First-principles data

Cu2ZnSiSe4 in I-42m / r2SCAN meta-GGA / E_f: -0.49 eV atom⁻¹
C3N6Tb2 in C2/m, no. 12 / r2SCAN meta-GGA / E_f: -0.94 eV atom⁻¹
CaO4Zn3 in Pm-3m, no. 221 / r2SCAN meta-GGA / E_f: -1.86 eV atom⁻¹
Lu2Ni2GaGe3 in Amm2 / DFT (PBEsol) / E_f: -0.68 eV atom⁻¹